Simulation summary

Task: estimate the mBEEF result for eta-Ti3N2 (R-3m).
Answer: mean density of states in a window of roughly ±0.2 eV centred on EF 0.358 states/eV per atom

Q: What does DFT (PBEsol) give for MgSr2Al7 (P-4m2) (on the lattice of MgLa2Al7) (remark: doubtful)?
A: The mean density of states in a window of roughly ±0.2 eV centred on EF is 0.254 states/eV per atom.

Task: estimate the HSE06 hybrid DFT result for TbOF (P4/nmm) (on the lattice of ErOF).
Answer: mean density of states in a window of roughly ±0.2 eV centred on EF 0.694 states/eV per atom, spin polarization near the Fermi level -99.88 % and largest on-site spin moment 5.919 Bohr magnetons

Q: What does DFT (PBEsol) give for KMnF2Cl2 (P4/mmm)?
A: The mean density of states in a window of roughly ±0.2 eV centred on EF is 0.135 states/eV per atom, the spin polarization near the Fermi level is 100 %, the Voigt–Reuss–Hill shear modulus is 25.32 GPa, the Hill Young's modulus EH is 65.08 GPa, the elastic stiffness constant C11 is 123.6 GPa and the elastic stiffness constant C12 is 20.86 GPa.

Task: estimate the BEEF-vdW result for WTaSi2 (P-6m2) (on the lattice of WMoSi2).
Answer: mean density of states in a window of roughly ±0.2 eV centred on EF 0.543 states/eV per atom and ⟨vF⟩ 4.591 10⁵ m/s

Task: estimate the PBEsol+SOC result for Mg2Ti3Ag (P4/mmm).
Answer: mean density of states in a window of roughly ±0.2 eV centred on EF 1.085 states/eV per atom, largest on-site spin moment 0.680 Bohr magnetons and magnitude of the largest atomic orbital magnetic moment 0.008 Bohr magnetons

Q: What does HSE06 hybrid DFT give for TiMo2 (Cmmm)?
A: The mean density of states in a window of roughly ±0.2 eV centred on EF is 0.819 states/eV per atom.

Task: estimate the DFT (PBEsol) result for Ti4Si2CN (P-3m1).
Answer: mean density of states in a window of roughly ±0.2 eV centred on EF 0.391 states/eV per atom, Voigt–Reuss–Hill shear modulus 126.2 GPa, Hill Young's modulus EH 308.9 GPa, elastic stiffness constant C11 316.4 GPa, elastic stiffness constant C12 100.3 GPa and elastic stiffness constant C13 123.7 GPa

Q: What does optB86b-vdW give for NbZrSnSe6 (R3)?
A: The mean density of states in a window of roughly ±0.2 eV centred on EF is 0.306 states/eV per atom.

Task: estimate the rSCAN result for CaZrPd2 (P4/mmm) (remark: doubtful).
Answer: mean density of states in a window of roughly ±0.2 eV centred on EF 0.605 states/eV per atom and ⟨vF⟩ 4.660 10⁵ m/s

Task: estimate the r²SCAN+SOC result for SrMg2In2 (I4/mmm).
Answer: mean density of states in a window of roughly ±0.2 eV centred on EF 0.414 states/eV per atom

Task: estimate the r²SCAN+rVV10 result for PdAu2Sn4 (R-3m).
Answer: mean density of states in a window of roughly ±0.2 eV centred on EF 0.395 states/eV per atom